NiMnAl2O6 (No. 146) was studied in r2SCAN+U, where its ρ equals 4.87 g/cm³ and its E_hull (compound itself excluded from the hull) equals 53 meV/atom. Within optB86b-vdW, BaBiAu2Te2 (No. 164) is found to have a ρ of 8.96 g/cm³, an E_hull (compound itself excluded from the hull) of 129 meV/atom and a DOS(E_F) of 0.11 per eV per atom. Within r2SCAN meta-GGA, FeCoNi2 (No. 216) is found to have a ρ of 8.76 g/cm³, an E_hull (compound itself excluded from the hull) of 105 meV/atom, a cohesive energy of 4.70 eV/atom and a DOS(E_F) of 1.03 per eV per atom. Pt2Ga2O7 (No. 10) was studied in r2SCAN meta-GGA, where its ρ equals 8.77 g/cm³, its E_hull (compound itself excluded from the hull) equals 13 meV/atom and its cohesive energy equals 4.63 eV/atom. Zn7CoTe8 (No. 115) was studied in r2SCAN+rVV10, where its ρ equals 5.74 g/cm³, its E_hull (compound itself excluded from the hull) equals 25 meV/atom and its cohesive energy equals 2.76 eV/atom. Within r2SCAN meta-GGA, CuScSe2 (No. 12) is found to have a ρ of 5.26 g/cm³ and a cohesive energy of 4.50 eV/atom. In the lab, CuScSe2 (trigonal, P-3) shows a density of 5.39 g/cm³ (X-ray). LaPrTe2 (R-3m) was studied in r2SCAN+rVV10, where its ρ equals 6.71 g/cm³, its E_hull (compound itself excluded from the hull) equals -4 meV/atom and its DOS(E_F) equals 0.60 per eV per atom. Within r2SCAN+rVV10, Ti2SeS3 (No. 164) is found to have a ρ of 3.75 g/cm³, an E_hull (compound itself excluded from the hull) of 4 meV/atom, a cohesive energy of 5.09 eV/atom and a DOS(E_F) of 0.05 per eV per atom. Mg2ZnGa (No. 140) was studied in r2SCAN meta-GGA, where its ρ equals 4.16 g/cm³, its E_hull (compound itself excluded from the hull) equals 67 meV/atom, its cohesive energy equals 2.03 eV/atom and its DOS(E_F) equals 0.36 per eV per atom. MgSnAsP (No. 24) was studied in r2SCAN+rVV10, where its ρ equals 3.97 g/cm³, its E_hull (compound itself excluded from the hull) equals 3 meV/atom and its cohesive energy equals 3.37 eV/atom. Si(SO4)2 (No. 147) was studied in optB86b-vdW, where its ρ equals 2.90 g/cm³ and its E_hull (compound itself excluded from the hull) equals -18 meV/atom. pyrite-type ruthenium disulfide (No. 205) was studied in r2SCAN meta-GGA, where its ρ equals 6.14 g/cm³, its E_hull (compound itself excluded from the hull) equals -413 meV/atom and its cohesive energy equals 4.77 eV/atom. In experiments on it, the density is 6 g/cm³ (laurite, pyrite type) and the cohesive energy is 4.87 eV per atom (heats of formation). Within r2SCAN meta-GGA, Ge4SiO4Se6 (No. 82) is found to have a ρ of 3.30 g/cm³, an E_hull (compound itself excluded from the hull) of 54 meV/atom and a cohesive energy of 4.22 eV/atom. Within r2SCAN meta-GGA, Si5P3H3 (No. 173) is found to have a ρ of 1.67 g/cm³ and a cohesive energy of 3.75 eV/atom. Within HSE06+D3, MgGe4Te2 (No. 166) is found to have a ρ of 5.35 g/cm³ and an E_hull (compound itself excluded from the hull) of 75 meV/atom. Na7Cr4O8 (No. 164) was studied in r2SCAN meta-GGA, where its ρ equals 3.42 g/cm³, its E_hull (compound itself excluded from the hull) equals 62 meV/atom, its cohesive energy equals 4.19 eV/atom and its DOS(E_F) equals 0.05 per eV per atom. Within r2SCAN meta-GGA, BaAl2(CN2)4 (No. 18) is found to have a ρ of 3.06 g/cm³, an E_hull (compound itself excluded from the hull) of 54 meV/atom and a cohesive energy of 5.84 eV/atom. Within r2SCAN+rVV10, HfGe2N4 (No. 164) is found to have a ρ of 7.59 g/cm³, an E_hull (compound itself excluded from the hull) of 64 meV/atom and a cohesive energy of 5.59 eV/atom. V3NiB5 (Cmcm) was studied in r2SCAN meta-GGA, where its ρ equals 5.88 g/cm³, its cohesive energy equals 6.24 eV/atom and its DOS(E_F) equals 0.355 per eV per atom. HfNbBi2 (No. 11) was studied in r2SCAN+D4, where its ρ equals 10.89 g/cm³, its E_hull (compound itself excluded from the hull) equals -20 meV/atom and its DOS(E_F) equals 0.26 per eV per atom. Within r2SCAN meta-GGA, vanadium digermanide (No. 180) is found to have a ρ of 7.51 g/cm³, an E_hull (compound itself excluded from the hull) of 94 meV/atom, a cohesive energy of 4.26 eV/atom and a DOS(E_F) of 0.38 per eV per atom. molybdenum trioxide (No. 33) was studied in r2SCAN+U, where its ρ equals 4.42 g/cm³ and its E_hull (compound itself excluded from the hull) equals -37 meV/atom. When MoO3 (orthorhombic, Pnma) is measured, the density is 4.69 g/cm³. Within r2SCAN meta-GGA, K3NaMgP14 (No. 1) (NM calculation) is found to have a ρ of 1.90 g/cm³ and a cohesive energy of 3.20 eV/atom. Within r2SCAN meta-GGA, bismuth niobate (No. 13) is found to have a ρ of 7.66 g/cm³, an E_hull (compound itself excluded from the hull) of 15 meV/atom and a cohesive energy of 5.61 eV/atom. As measured, BiNbO4 (phase not stated) has a density of 7.297 g/cm³ (from XRD lattice parameters). Within DFT (PBEsol), Sc3ZnN (No. 221) is found to have a ρ of 4.31 g/cm³, an E_hull (compound itself excluded from the hull) of 18 meV/atom and a DOS(E_F) of 0.68 per eV per atom. Nd2Mn2O7 (P21) was studied in r2SCAN+U, where its ρ equals 6.58 g/cm³ and its E_hull (compound itself excluded from the hull) equals -3 meV/atom. Na3Ba2N (P-3m1) was studied in r2SCAN meta-GGA, where its ρ equals 2.66 g/cm³, its E_hull (compound itself excluded from the hull) equals 5 meV/atom, its cohesive energy equals 2.31 eV/atom and its DOS(E_F) equals 0.50 per eV per atom. Within r2SCAN meta-GGA, ReOs2GaGe4 (No. 118) is found to have a ρ of 12.68 g/cm³, an E_hull (compound itself excluded from the hull) of 56 meV/atom and a cohesive energy of 5.26 eV/atom. CaPt3O6 (C2/m) was studied in r2SCAN meta-GGA, where its ρ equals 8.56 g/cm³, its E_hull (compound itself excluded from the hull) equals 226 meV/atom and its cohesive energy equals 4.63 eV/atom. Within r2SCAN+D4, BiAsO3 (No. 4) is found to have a ρ of 7.23 g/cm³ and an E_hull (compound itself excluded from the hull) of 17 meV/atom. Within r2SCAN meta-GGA, Sr2LaMgIr (P4/mmm) is found to have a ρ of 5.05 g/cm³, an E_hull (compound itself excluded from the hull) of 100 meV/atom, a cohesive energy of 3.56 eV/atom and a DOS(E_F) of 0.62 per eV per atom. Mn3Fe3GaSiB (P-6) was studied in r2SCAN meta-GGA, where its ρ equals 6.99 g/cm³, its E_hull (compound itself excluded from the hull) equals 39 meV/atom, its cohesive energy equals 4.40 eV/atom and its DOS(E_F) equals 0.53 per eV per atom.